DFT results

| compound | symmetry | method | result |
|---|---|---|---|
| tetragonal Sn2CoSc2 | I41/amd | r2SCAN | unscreened free-carrier plasma energy ħω_p 1.65 eV; lowest unscreened intraband plasma energy over electric-field directions 1.56 eV; lowest plasmon frequency 14.59 eV; solar absorptance of an opaque sample 48 %; visible light transmittance of a 10 nm film 23 %; spectral width of the hyperbolic regime 0.00 eV |
| Hf4GeSe5 | C2/m | r2SCAN | V/N 23.2 Å³ per atom |
| CrB-type AlHf | Cmcm | r2SCAN | stiffness coefficient c11 190 GPa; stiffness coefficient c12 70.0 GPa; stiffness coefficient c13 103 GPa; stiffness coefficient c22 252 GPa; stiffness coefficient c23 56.1 GPa; stiffness coefficient c33 222 GPa |
| tetragonal AlGaBa | P4/nmm | r2SCAN | avg. Bader charge (Ba) 1.08 e; avg. Bader charge (Ga) -1.51 e; avg. Bader charge (Al) 0.43 e |
| orthorhombic MnBa2TeSe2 | Pnma | r2SCAN+rVV10 | magnitude of the spin contribution to the manganese magnetic moment in the presence of SOC 4.17 Bohr magnetons |
| monoclinic OsAuBr6 | C2/m | r2SCAN+rVV10 shifted to the HSE06 gap | refractive index for 589 nm light polarised at an angle of 26° to the b-axis 2.07; refractive index (589 nm, 59° from c) 2.44; refractive index at 589 nm in a direction 30° from the a axis 3.44 |
| KCeIn2Br6 | R3 | r2SCAN+U | Ce magnetic moment 1.01 Bohr magnetons |
| triclinic CoFrF6 | P-1 | r2SCAN+U | splitting between the top valence band and the next same-spin band 0.20 eV |
| monoclinic Ta2CrTe2Se4 | Pc | r2SCAN+rVV10 | stiffness coefficient c46 -1.7 GPa |
| tetragonal BeAg2GeS4 | I-4 | r2SCAN | electron occupation of the 4d subshell per silver atom 9.8; barycentre of the filled part of the Ag 4d band referenced to the valence band edge E_v -2.89 eV; electron occupation of the 4s subshell per germanium atom 1.2; barycentre of the filled part of the Ge 4s band referenced to the valence band edge E_v -10.24 eV; electron occupation of the 4p subshell per germanium atom 2.2; electron occupation of the 3p subshell per sulfur atom 4.7 |
| orthorhombic MgAcH5 | Cmcm | r2SCAN + spin-orbit coupling | valence-band spin splitting Δ_v 0.00 meV; linear spin-splitting coefficient for holes 0.00 eV Å; conduction band spin-splitting energy 0.00 meV; conduction-band spin-splitting constant α 0.00 eV Å |
| orthorhombic ordered Ge0.75Si0.25Te | Pmn21 | r2SCAN+rVV10 | hole effective mass along a 0.042 m₀; hole effective mass along the b axis 0.052 m₀; hole eff. mass (c direction) 0.81 m₀ |